Calculated properties

DFT-HSE06 gives Au3Ag2 (C2/m) (at 2 GPa) a density of states within about 0.2 eV of the Fermi level of 0.214 states/eV per atom.